Simulation summary

| compound | symmetry | theory | result |
|---|---|---|---|
| TiNb10 | C2/m | DFT-r2SCAN | mean net atomic charge of Ti from Bader analysis 0.94 e; mean net atomic charge of Nb from Bader analysis -0.09 e |
| Pb2YUS6 | R3 | r2SCAN+rVV10 shifted to the HSE06 gap | ordinary refractive index at 589 nm 3.01; refractive index for 589 nm light polarised parallel to the c-axis 2.87 |
| KSr2AcTe4 | P2/m | r2SCAN+rVV10 | V/N 38 Å^3/atom |
| Fe3RhAs4 | Pm | DFT-r2SCAN | iron 3d occupation number per atom 6.8; occupied Fe 3d band centre relative to EF -2.67 eV; rhodium 4d occupation number per atom 8.3; occupied Rh 4d band centre relative to EF -3.26 eV; arsenic 4s occupation number per atom 1.7; occupied As 4s band centre relative to EF -11.98 eV |